Simulation summary

According to r²SCAN+rVV10, RbAu in Cmcm, no. 63 has a formation energy of -0.26 eV/atom.

At the DFT (r2SCAN) level, BaGe2 in Fd-3m shows a formation energy of -0.40 eV/atom.

At the DFT (r2SCAN) level, HfTa<sub>15</sub>O<sub>35</sub> in Amm2, no. 38 shows a formation energy of -2.95 eV/atom.

According to DFT (r2SCAN), Au<sub>2</sub>TlSb in Pmc2<sub>1</sub>, no. 26 (NSP calculation) has a formation energy of -0.07 eV/atom.

At the r²SCAN+rVV10 level, Cu2MgSiTe4 in P-42m shows a formation energy of -0.28 eV/atom.

At the DFT (r2SCAN) level, LiYC in Cmcm, no. 63 shows a formation energy of 0.02 eV/atom.

At the DFT (r2SCAN) level, RbMg<sub>2</sub>GaF<sub>6</sub> in R3m, no. 160 shows a formation energy of -3.21 eV/atom.

According to rev-vdW-DF2, Ca<sub>2</sub>AgSbTe<sub>4</sub> in Cmmm, no. 65 has a formation energy of -0.86 eV/atom.

At the DFT (PBEsol) level, Pd<sub>2</sub>BeAl in Fm-3m, no. 225 shows a formation energy of -0.73 eV/atom.

According to r²SCAN+rVV10, AuPH<sub>2</sub> in R32, no. 155 has a formation energy of -0.02 eV/atom.

At the DFT (r2SCAN) level, Ca<sub>4</sub>Hg<sub>3</sub>Zn<sub>4</sub>F<sub>18</sub> in P-1, no. 2 shows a formation energy of -2.96 eV/atom.

According to DFT (r2SCAN), HBO<sub>2</sub> in P2<sub>1</sub>, no. 4 has a formation energy of -1.97 eV/atom. As measured, HBO2 (III, orthorhombic, Pnma) has a formation enthalpy of -790.86 kJ/mol (298 K, alternative value).